| Compound | Space group | Theory | Voigt–Reuss–Hill shear modulus [GPa] | Modulus of elasticity (Hill average) [GPa] | Elastic stiffness constant C$_{11}$ [GPa] | Elastic stiffness constant C$_{12}$ [GPa] | Elastic stiffness constant C$_{13}$ [GPa] | Elastic stiffness constant C$_{33}$ [GPa] |
|---|---|---|---|---|---|---|---|---|
| tetragonal TiTaRu$_{2}$ | P4/mmm | PET-OMat-S (machine-learned potential) | 73.70 | 199.4 | 327.3 | 153.7 | 194.4 | 288.6 |